{"formula": "NdHg(100)/CaMnO3(010)", "xc": "r²SCAN+rVV10 with HSE06 band edges", "remark": "this method failed a lab check: a barrier's change between two metals on one substrate; 4f levels left out", "Φ_Bn [eV]": -0.442, "Φ_Bp [eV]": 2.35}
{"formula": "TaSe2/monolayer WSe2 contact", "xc": "r²SCAN+rVV10 with HSE06 band edges", "remark": "this method failed a lab check: a barrier's change between two contacts, against spectra", "Φ_Bn [eV]": 1.81, "Φ_Bp [eV]": -0.0644}
{"formula": "TaN on InP(001)", "xc": "r²SCAN with HSE06 band edges", "remark": "this method failed a lab check: a barrier's change between two contacts on one III–V crystal; this method failed a lab check: a barrier's change between two nitrides or other such compounds on Si or Ge", "Φ_Bn [eV]": 0.301, "Φ_Bp [eV]": 1.03}
{"formula": "Os(0001) on SrHfO3(001) (orthorhombic perovskite structure)", "xc": "r²SCAN+rVV10 with HSE06 band edges", "Φ_Bn [eV]": 2.16}